Crystal & Space group & System & Functional & Remark & Result \\
\hline
orthorhombic Mo$_{4}$N$_{3}$ & Imm2 & substitutional O impurity at the N site (site 2 of 2), dopant: O, 16.7% & MS-B86bl & - & DOS within ~0.4 eV of E$_{F}$ 0.420 states/eV per atom \\
tetragonal Ga$_{4}$Al$_{2}$FeY$_{2}$ & I4/mmm & - & PBEsol+SOC & - & DOS within ~0.4 eV of E$_{F}$ 0.473 states/eV per atom; largest atomic spin magnetic moment 1.415 μ_B; largest absolute orbital contribution to an atom's magnetic moment 0.072 μ_B \\
Cr$_{3}$GaHfSe$_{8}$ & R3m & neutral interstitial H atom, supercell of 26 atoms & PBEsol & doubtful: the moment doesn't fit the electron count, so bands are partly filled on this k-mesh & DOS within ~0.4 eV of E$_{F}$ 0.256 states/eV per atom; spin polarization around the Fermi energy -8.17 %; total magnetic moment per cell 17.27 μ_B; largest atomic spin magnetic moment 2.774 μ_B \\
AuZnGe & F-43m & (110) surface, 8.6 Å film & r²SCAN & doubtful & DOS within ~0.2 eV of E$_{F}$ 0.400 states/eV per atom \\
Sn14SiC & I-42m & - & PBEsol & - & DOS within ~0.4 eV of E$_{F}$ 0.200 states/eV per atom; formation energy referenced to the P$\bar{4}$m2 phases of Sn$_{7}$Si and Sn$_{7}$C -20.26 meV per atom \\
YAlNb2O8 & C2 & - & HLE16 & doubtful & hole effective mass m$_{h}$* harmonically averaged over directions 3.433 m0 \\
trigonal FeMg$_{2}$BaH$_{8}$ & P$\bar{3}$m1 & - & r²SCAN & - & V/N 10.2 Å³ per atom \\
rhombohedral Al$_{7}$Cu$_{2}$Hf$_{3}$ & R$\bar{3}$m & - & MACE-MPA-0 (machine-learned potential) & - & B$_{0}$ 139 GPa \\